Calculated properties

- HfNb3C3N (P4mm, #99): r2SCAN net spin moment 0.00 Bohr magnetons per atom
- Mg2ZnS3 (I-4m2, #119): HSE06 net spin moment 0.00 Bohr magnetons per atom